Computed values

Q: What does DFT (PBEsol) give for Pt6ZnSb (space group Fm-3m)?
A: The formation enthalpy is -0.28 eV per atom.

Task: estimate the DFT (r2SCAN) result for CrBe4Al (space group P-3m1).
Answer: largest atomic magnetic moment 2.39 Bohr magnetons, saturation magnetic polarisation Js 0.00 T, unsigned degree of spin polarisation at EF 0.00 % and energetic preference for ferromagnetism over the lowest-lying alternative ordering -173 meV per magnetic atom